formula; case; theory; remark; result
SiH₃/Si(100)-(2×1)-H (one H bonded to each dimer atom); molecularly adsorbed at 0.85 per nm²; HSE06-D3//r²SCAN+rVV10; "not checked against measurements; a bond of the surface opens"; adsorption energy E_ads (negative = exothermic) -0.93 eV
H₂S adsorbed on low-cristobalite SiO₂(101) with a surface OCH₃ density of 4.9 nm⁻²; molecularly adsorbed at 0.61 per nm²; ωB97M-V//r²SCAN+rVV10; "not checked against measurements; distant slab atoms move, so it may depend on the cell's size"; adsorption energy E_ads (negative = exothermic) -0.31 eV
Mo((CH3)3CN)2(N(CH3)2)2 adsorbed on Mo(110) precovered with 4.6 CN per nm²; A = 1.75 nm²; r²SCAN+rVV10//rev-vdW-DF2; "the same calculation in rev-vdW-DF2 missed its lab check on clean surfaces; the surface itself rearranges; the layer rearranges into a higher form than its reference, and a lower one may exist"; "E_ads (negative if bound) -2.52 eV; weakening of adsorption relative to the clean surface (positive if weaker) 2.76 eV"
acetylacetone (enol) adsorbed on fluorinated monoclinic HfO2(001), with 7.6 bridging F per nm²; molecularly adsorbed at 0.95 per nm²; HSE06-D3//r²SCAN+rVV10; "not checked against measurements; one of several forms of this termination; the surface is metastable, as it has a lower form"; adsorption energy E_ads (negative = exothermic) -1.51 eV
BCl₃ on Ru(0001); -; r²SCAN+rVV10//rev-vdW-DF2; the same calculation in rev-vdW-DF2 missed its lab check; "E_ads (negative if bound) -2.03 eV; E_form (ref. HCl(g), BH₃(g), H₂(g)) -4.44 eV"
HNMe2 adsorbed on bare rutile TiO2(110); molecularly adsorbed at 0.87 per nm²; rev-vdW-DF2//r²SCAN+rVV10; depends on the slab's thickness; adsorption energy E_ads (negative = exothermic) -1.59 eV
SiH₂Br₂ adsorbed on the hydroxylated (0001) surface of α-Al₂O₃, with 15.3 bridging OH groups per nm²; molecularly adsorbed at 0.73 per nm²; RPBE-D3//r²SCAN+rVV10; not checked against measurements; adsorption energy E_ads (negative = exothermic) -0.65 eV